Simulation summary

tantalum selenide (TaSe) (space group Pnma, No. 62)
functional: r2SCAN+rVV10
ΔEf: -0.55 eV atom⁻¹

chalcopyrite ZnGeSb2 (space group I-42d, No. 122)
functional: r²SCAN
shear modulus: 32 GPa
modulus of elasticity in tension: 80 GPa

intermetallic Hf5FePd14 (space group P4/m, No. 83)
functional: r²SCAN
remark: with spin-orbit coupling
E_hull (compound itself excluded from the hull): 51 meV atom⁻¹

barium molybdenum oxide (Ba3MoO5) (space group I4/mcm, No. 140)
functional: r²SCAN
crystal density: 5.98 g/cm³
E_hull (compound itself excluded from the hull): 133 meV atom⁻¹
atomisation energy per atom: 5.47 eV atom⁻¹

Co3AsP (space group P2_1/m, No. 11)
functional: r2SCAN+rVV10
atomic volume: 11.6 A^3/atom

NaCuVF7 (space group C2/c)
functional: HSE06
max. atomic moment: 0.83 μ_B
magnetization: 0.00 T
energy change from FM to the most stable non-FM ordering: -10 meV per magnetic atom

titanium ruthenium silicide (Ti2RuSi) (space group P4/mmm, No. 123)
functional: the learned potential PET-MAD, at its own relaxed structure and not DFT's
V0 (MLIP-relaxed structure): 14.49 A^3/atom
MLFF-predicted E_form after MLFF relaxation: -0.601 eV atom⁻¹
ΔE_MLIP vs. competing phases (all phases MLIP-relaxed): 262 meV atom⁻¹

lithium magnesium aluminum phosphide (LiMgAlP2) (space group F-43m, No. 216)
functional: r2SCANh
computed band gap: 2.20 eV

thallium indium arsenide (TlInAs2) (space group Cmmm, No. 65), start: HSE06
functional: G0W0 from HSE06 with spin-orbit coupling
energy margin of the topological classification (G0W0): 0.41 eV
E_inv (G0W0, negative for inverted bands): -0.41 eV
lasting inversion energy from one-shot GW: -0.41 eV

magnesium vanadium oxide (MgV6O15) (space group Cm, No. 8)
functional: r²SCAN
remark: the magnetic order is undecided
net magnetic moment μ: 0.09 Bohr magnetons per atom

Mn2ZnCu3Ca2Se8 (space group Cm, No. 8)
functional: r²SCAN
ΔEf: -0.93 eV atom⁻¹

scandium carbide (Sc5C2) (space group C2/m, No. 12)
functional: r²SCAN
remark: the magnetic order is undecided
max. atomic moment: 0.14 μ_B
magnetization: 0.01 T
spin polarization ratio at the Fermi energy (absolute value): 7 %
energy change from FM to the most stable non-FM ordering: 2 meV per magnetic atom